DFT results

We ran AM05 on FePtCu (Imm2) and found that its mean density of states in a window of roughly ±0.2 eV centred on EF is 0.585 states/eV per atom, its average Fermi velocity is 4.459 10⁵ m/s, its degree of spin polarisation around EF is -45.98 % and its maximum local spin moment is 2.840 Bohr magnetons.
When Sc substituting for Zr in Mg3ZrCu4 (R-3m) (1 in 4) is calculated with PET-MAD-S 1.6 (machine-learned potential), the ΔE_sub is -0.2 eV.